Calculated properties

1. KInTe$_{2}$ (space group I4/mcm): r2SCAN's bands fitted to HSE06's (with spin-orbit coupling) band-gap energy of the bands employed, from HSE06 with spin-orbit coupling (SOC) 1.57 eV
2. MgSiAsP (space group I212121): r2SCAN's bands fitted to HSE06's (with spin-orbit coupling) band-gap energy of the bands employed, from HSE06 with spin-orbit coupling (SOC) 1.86 eV
3. Zn$_{2}$Si$_{2}$BiAs$_{3}$ (space group C2): r2SCAN's bands fitted to HSE06's (with spin-orbit coupling) band-gap energy of the bands employed, from HSE06 with spin-orbit coupling (SOC) 0.92 eV
4. Cd2GeSiAs4 (space group I-4): r2SCAN's bands fitted to HSE06's (with spin-orbit coupling) band-gap energy of the bands employed, from HSE06 with spin-orbit coupling (SOC) 1.01 eV
5. Sc$_{3}$GaS$_{6}$ (space group R3): r2SCAN's bands fitted to HSE06's (with spin-orbit coupling) band-gap energy of the bands employed, from HSE06 with spin-orbit coupling (SOC) 2.11 eV
6. MgCd$_{3}$Te$_{4}$ (space group Amm2): r2SCAN's bands fitted to HSE06's (with spin-orbit coupling) band-gap energy of the bands employed, from HSE06 with spin-orbit coupling (SOC) 1.64 eV
7. Rb$_{2}$TeS (space group Pnma): r2SCAN's bands fitted to HSE06's (with spin-orbit coupling) band-gap energy of the bands employed, from HSE06 with spin-orbit coupling (SOC) 2.59 eV
8. zincblende GeSi: r2SCAN's bands fitted to HSE06's (with spin-orbit coupling) band-gap energy of the bands employed, from HSE06 with spin-orbit coupling (SOC) 1.03 eV